Within transition-state theory on RPBE with r2SCAN+rVV10's prefactor, a single Sb adatom at a B step (with a triangular microfacet) of Zn(0001) (remark: the same calculation in r2SCAN+rVV10 missed its lab check on barriers; only a scale, as the barrier is under 3 kT) is found to have a rate per path of hopping on the terrace (100 °C) of 1.6e+11 s⁻¹, a rate per path of hopping on the terrace (250 °C) of 3.3e+11 s⁻¹ and a rate per path of hopping on the terrace (400 °C) of 4.9e+11 s⁻¹.
Within transition-state theory on RPBE with r2SCAN+rVV10's prefactor, a single Hf adatom at a close-packed step of Pt(100) (remark: the same calculation in r2SCAN+rVV10 missed its lab check on barriers; the adatom is metastable, as it's lower once it enters or rearranges the surface) is found to have a rate per path of hopping on the terrace (25 °C) of 1.1e-13 s⁻¹, a rate per path of hopping on the terrace (100 °C) of 1.3e-08 s⁻¹, a rate per path of hopping on the terrace (250 °C) of 0.0086 s⁻¹ and a rate per path of hopping on the terrace (400 °C) of 14 s⁻¹.
an isolated Au adatom at the B-type step (triangular microfacet) on Zr(0001) was studied in transition-state theory on r2SCAN+rVV10 with PBEsol's prefactor (remark: this method missed its lab check on barriers; the slab's magnetism may be an artefact), where its rate per path of hopping on the terrace (25 °C) equals 4.5e+09 s⁻¹, its rate per path of hopping on the terrace (100 °C) equals 1.4e+10 s⁻¹ and its rate per path of hopping on the terrace (250 °C) equals 5.2e+10 s⁻¹.
Within transition-state theory on r2SCAN+rVV10, the Sn monomer at an A step (square microfacet) on Cu(111) (remark: this method missed its lab check on barriers; only a scale, as the barrier is under 3 kT) is found to have a rate per path of hopping on the terrace (25 °C) of 2.4e+11 s⁻¹, a rate per path of hopping on the terrace (100 °C) of 3.3e+11 s⁻¹, a rate per path of hopping on the terrace (250 °C) of 4.8e+11 s⁻¹ and a rate per path of hopping on the terrace (400 °C) of 5.9e+11 s⁻¹.
a single Fe adatom at a close-packed step of fcc Co(100) was studied in transition-state theory on RPBE (remark: the same calculation in r2SCAN+rVV10 missed its lab check on barriers), where its rate per path of hopping on the terrace (25 °C) equals 280 s⁻¹, its rate per path of hopping on the terrace (100 °C) equals 29000 s⁻¹, its rate per path of hopping on the terrace (250 °C) equals 5.8e+06 s⁻¹ and its rate per path of hopping on the terrace (400 °C) equals 1.1e+08 s⁻¹.
Within transition-state theory on r2SCAN+rVV10, the Au monomer at an A step (square microfacet) on Os(0001) (remark: this method missed its lab check on barriers; only a scale, as the barrier is under 3 kT) is found to have a rate per path of hopping on the terrace (400 °C) of 8.1e+10 s⁻¹.
a lone Bi adatom at a step of Rh(100) whose edge runs along a close-packed row was studied in transition-state theory on PBEsol (remark: the same calculation in r2SCAN+rVV10 missed its lab check on barriers), where its rate per path of hopping on the terrace (25 °C) equals 0.0015 s⁻¹, its rate per path of hopping on the terrace (100 °C) equals 1.7 s⁻¹, its rate per path of hopping on the terrace (250 °C) equals 4700 s⁻¹ and its rate per path of hopping on the terrace (400 °C) equals 390000 s⁻¹.
Within transition-state theory on r2SCAN+rVV10 with PBEsol's prefactor, a lone Ru adatom at a step of Pd(100) whose edge runs along a close-packed row (remark: this method missed its lab check on barriers; the adatom is metastable, as it's lower once it enters or rearranges the surface; the slab's magnetism may be an artefact) is found to have a rate per path of hopping on the terrace (25 °C) of 1.2e-07 s⁻¹, a rate per path of hopping on the terrace (100 °C) of 0.00094 s⁻¹, a rate per path of hopping on the terrace (250 °C) of 27 s⁻¹ and a rate per path of hopping on the terrace (400 °C) of 7900 s⁻¹.